Relaxed structures from a DFT study of Sn on Ga's site next to interstitial H in Ga2O3 (C2/m); on the Ga site with 6 O at 1.94 to 2.07 Å

They can include metastable forms, forms that only their symmetry keeps from distorting, and reference structures, such as a clean host or a free molecule. Many lattices were held, and may come from another functional. Learned potentials proposed many of the starting structures, and made any amorphous part.

A supercell with the defect (67 Ga, 1 H, 102 O and 1 Sn atoms), relaxed in r2SCAN:
171
Lattice="-3.3507 -4.5598 -11.2842 -1.3888 -12.1593 5.641 -10.8679 6.0797 -5.6454" pbc="T T T"
Ga -13.495 1.531 -15.265
O -13.046 -4.555 -13.506
O -13.074 -1.521 -13.491
O -13.039 1.521 -13.488
Ga -10.179 -3.049 -12.955
Ga -10.189 -0.02 -12.958
O -9.182 -4.564 -12.674
O -9.184 -1.531 -12.66
Ga -13.413 -6.068 -12.352
Ga -13.392 -3.05 -12.328
Ga -13.394 0.005 -12.329
O -11.552 -6.058 -11.669
O -5.366 -4.544 -11.644
O -11.508 -3.044 -11.647
O -11.516 -0.015 -11.645
O -7.409 -6.04 -11.003
O -13.613 -7.599 -10.945
O -13.569 -4.551 -10.943
O -7.442 -3.044 -10.93
O -13.57 -1.521 -10.93
Ga -11.655 -10.62 -10.254
Ga -5.531 -6.072 -10.267
Ga -11.657 -4.578 -10.256
Ga -11.798 -7.597 -10.233
Ga -5.554 -3.051 -10.24
Ga -11.678 -1.531 -10.246
Ga -11.686 1.512 -10.244
O -9.981 -7.601 -9.972
O -3.621 -6.058 -9.94
O -9.75 -4.646 -9.911
O -9.771 -1.557 -9.916
O -9.777 1.501 -9.91
Ga -8.737 -8.976 -9.651
Ga -8.738 -6.228 -9.653
Ga -8.789 -3.103 -9.633
Ga -8.793 -0.03 -9.617
H -7.821 -7.603 -9.263
O -12.027 -12.147 -9.092
O -12.146 -9.147 -9.088
O -5.709 -7.6 -9.093
O -12.148 -6.049 -9.086
O -5.918 -4.572 -9.081
O -12.029 -3.052 -9.094
O -5.906 -1.527 -9.081
O -12.03 -0.009 -9.088
O -12.028 3.036 -9.094
O -8.311 -3.008 -7.855
O -8.297 0.014 -7.852
O -8.316 -12.199 -7.849
O -8.377 -9.262 -7.804
O -8.378 -5.944 -7.805
Ga -5.443 -13.682 -7.305
Ga -5.457 -10.643 -7.305
Ga -11.634 -9.163 -7.338
Ga -5.34 -7.6 -7.312
Ga -11.637 -6.037 -7.336
Ga -5.461 -4.558 -7.305
Ga -11.59 -3.021 -7.314
Ga -5.449 -1.523 -7.306
Ga -11.561 0.002 -7.312
Ga -11.56 3.036 -7.322
O -10.669 -7.599 -7.063
O -4.454 -12.158 -7.018
O -10.607 -10.653 -6.992
O -4.43 -9.149 -6.989
O -4.43 -6.049 -6.987
O -10.611 -4.546 -6.994
O -4.455 -3.044 -7.016
O -10.568 -1.518 -7.021
O -10.559 1.52 -7.037
O -10.564 4.556 -7.045
Ga -8.666 -13.716 -6.69
Ga -8.695 -10.738 -6.66
Sn -8.674 -7.604 -6.69
Ga -8.698 -4.468 -6.664
Ga -2.55 -3.043 -6.69
Ga -8.66 -1.493 -6.699
Ga -8.661 1.527 -6.676
O -6.775 -13.68 -5.997
O -6.782 -10.646 -5.981
O -12.921 -9.124 -5.999
O -6.715 -7.603 -6.016
O -12.924 -6.077 -5.996
O -6.786 -4.557 -5.981
O -6.779 -1.52 -5.998
O -6.776 1.523 -5.993
O -8.838 -12.177 -5.277
O -2.697 -4.559 -5.291
O -8.841 -3.03 -5.278
O -2.713 -1.521 -5.293
O -8.825 -0.003 -5.294
O -8.831 3.042 -5.281
O -8.834 -9.129 -5.226
O -8.836 -6.076 -5.229
Ga -6.936 -12.172 -4.591
Ga -6.909 -9.154 -4.56
Ga -13.087 -7.604 -4.608
Ga -6.919 -6.045 -4.555
Ga -6.941 -3.026 -4.588
Ga -6.943 0.006 -4.59
Ga -6.938 3.049 -4.599
O -5.037 -15.202 -4.263
O -5.034 -12.148 -4.264
O -5.017 -9.125 -4.257
O -11.165 -7.614 -4.308
O -5.024 -6.076 -4.27
O -11.175 -4.563 -4.273
O -5.036 -3.033 -4.282
O -11.17 -1.522 -4.275
O -5.039 0.017 -4.277
O -11.141 1.505 -4.313
Ga -4.061 -13.676 -3.97
Ga -4.008 -10.643 -3.975
Ga -4.028 -7.597 -3.972
Ga -10.209 -6.087 -3.951
Ga -4.033 -4.549 -3.994
Ga -10.185 -3.042 -3.978
Ga -4.048 -1.508 -3.992
Ga -10.163 -0.009 -3.991
Ga -10.185 3.041 -3.987
Ga -10.198 -9.136 -3.936
O -7.27 -7.602 -3.453
O -7.304 -10.655 -3.425
O -7.299 -4.54 -3.421
O -7.299 -1.515 -3.434
O -7.303 1.529 -3.442
O -3.577 -13.679 -2.201
O -3.573 -10.636 -2.192
O -9.685 -9.113 -2.187
O -3.562 -7.601 -2.201
O -9.699 -6.094 -2.205
O -3.54 -4.561 -2.237
O -9.707 -3.041 -2.211
O -3.54 -1.522 -2.239
O -3.561 1.504 -2.209
Ga -6.831 -10.643 -1.651
Ga -6.828 -7.598 -1.666
Ga -6.835 -1.523 -1.651
Ga -6.83 -4.551 -1.639
O -5.84 -12.165 -1.371
O -5.837 -9.121 -1.379
O -5.833 -6.079 -1.395
O -11.961 -4.561 -1.385
O -5.819 -3.036 -1.376
Ga -3.92 -6.073 -1.055
Ga -10.06 -4.568 -1.057
Ga -3.898 -3.042 -1.078
Ga -3.919 -0.017 -1.058
Ga -3.939 -12.159 -1.042
Ga -3.933 -9.114 -1.035
Ga -10.056 -7.595 -1.02
O -2.046 -9.116 -0.354
O -8.154 -7.596 -0.357
O -2.017 -6.096 -0.362
O -8.2 -4.581 -0.381
O -2.019 -3.04 -0.376
O -10.22 -6.088 0.342
O -4.061 -4.603 0.28
O -4.103 -10.635 0.359
O -4.098 -7.598 0.357
Ga -2.219 -10.637 1.045
Ga -2.213 -7.597 1.044
Ga -2.184 -4.569 1.014
O -6.421 -9.09 1.371
O -6.398 -5.997 1.376
Ga -5.437 -10.616 1.664
Ga -5.442 -7.543 1.658
O -2.551 -12.164 2.198
O -2.562 -9.119 2.205
O -2.563 -6.069 2.202
Ga -2.085 -12.162 3.973
